Calculated properties

Task: estimate the PBEsol at r2SCAN's lattice result for a Nb substitutional on Hf next to H at an interstitial site ($\mathrm{Nb_{Hf}}$–$\mathrm{H_{i}}$) in monoclinic HfO$_2$ (defect charge +1, C1 point symmetry).
Answer: hydrogen–oxygen bond distance in the defect center 1.001 Å and H···A distance (A = nearest acceptor faced by the defect H, here O) 1.853 Å

Q: What does r2SCAN give for a Mg substitutional on Si next to H at an interstitial site ($\mathrm{Mg_{Si}}$–$\mathrm{H_{i}}$) in α-quartz SiO$_2$ [#154] (defect charge -1, C1 point symmetry)?
A: The defect bond length d_H-O from a single-k-point calculation in the 72-site supercell is 0.974 Å, the H···O separation between the defect's hydrogen atom and the nearest acceptor it points towards in the 72-site cell with a single k-point is 2.318 Å and the total spin moment m$_{spin}$ is 0 μB.

Task: estimate the PBEsol at r2SCAN's lattice result for a Sc substitutional on Zr next to H at an interstitial site ($\mathrm{Sc_{Zr}}$–$\mathrm{H_{i}}$) in monoclinic ZrO$_2$ (defect charge 0, C1 point symmetry).
Answer: hydrogen–oxygen bond distance in the defect center 1.006 Å and H···A distance (A = nearest acceptor faced by the defect H, here O) 1.753 Å